First-principles data

DFT-r2SCAN gives the (100) facet of Ga2AlAs3 (space group Cmc21, No. 36) a surface energy of 0.62 J/m2.